Simulation summary

Within PBEsol, Hf₄Ir₄Co₄ZnIn₃ (P4̄3m, No. 215) (remark: doubtful) is found to have an energy of mixing from HfIrCoIn and HfIrCoZn in the F-43m structure of 6.811 meV/atom.